At the r2SCAN, harmonic level, RbTaTeO6 in Imma, no. 74 shows a lowest optical phonon at Γ (negative if imaginary) by r2SCAN of 36 cm⁻¹, a highest phonon at Γ without the LO shift by r2SCAN of 932 cm⁻¹, a lowest phonon among the waves that double the cell (negative if imaginary) by r2SCAN of 30 cm⁻¹, a most imaginary phonon (negative, or 0 if there is none) by r2SCAN of 0 cm⁻¹, a top of the phonon spectrum by r2SCAN of 942 cm⁻¹ and a mean phonon frequency by r2SCAN of 358 cm⁻¹.